First-principles data

Cd6Te4SSe in Cm
functional: r2SCAN
mean distance from S to its 4 nearest neighbours: 2.598 Å
mean distance from Te to its 4 nearest neighbours: 2.827 Å

Cd2Hg2Zn4Se7S in Pm
functional: PBEsol
mean distance from S to its 4 nearest neighbours: 2.472 Å
mean distance from Se to its 4 nearest neighbours: 2.543 Å

Cd8O2SeS5 in Pm
functional: HSE06
mean distance from S to its 4 nearest neighbours: 2.552 Å
mean distance from Se to its 4 nearest neighbours: 2.656 Å

Sr2Ag2TeSBr2 in Imma
functional: HSE06
mean distance from S to its 4 nearest neighbours: 2.690 Å

Ag2CdSnTeS2Se in Cm
functional: HSE06
mean distance from S to its 4 nearest neighbours: 2.542 Å
mean distance from Te to its 4 nearest neighbours: 2.784 Å

MgHg2S3 in Cm
functional: r2SCAN
mean distance from S to its 4 nearest neighbours: 2.529 Å

Mg2Zn4S5Te in Cm
functional: r2SCAN
mean distance from S to its 4 nearest neighbours: 2.398 Å

Hg2SO4 in P2/c
functional: r²SCAN+D3(BJ)
mean distance from S to its 4 nearest neighbours: 1.483 Å

Mg2Hg8SeS7Te2 in C2
functional: r2SCAN
mean distance from S to its 4 nearest neighbours: 2.553 Å
mean distance from Se to its 4 nearest neighbours: 2.683 Å

Ni10Al2Se3S in Amm2
functional: r²SCAN+rVV10
mean distance from S to its 4 nearest neighbours: 2.174 Å

Cd6S5Se in Cm
functional: r2SCAN
mean distance from S to its 4 nearest neighbours: 2.553 Å

Cu4Ge2Se5S in P1
functional: r2SCAN
mean distance from S to its 4 nearest neighbours: 2.331 Å